At the r2SCAN level, Ag1 Al3 Te5 (P1, no. 1) (spin-unpolarized) shows a computed lowest direct bandgap of 2.12 eV.